First-principles data

[HSE06] NaBiP2S6 (P21): theoretical E_g^dir = 3.09 eV, bandgap calculated with spin–orbit coupling (SOC) = 2.18 eV
[r²SCAN+rVV10] Rb₂ZnTe₂ (Pmmn, #59): lowest optical phonon frequency at Γ = 32 cm^-1, highest zone-centre phonon wavenumber with the longitudinal-optical (LO) correction = 241 cm^-1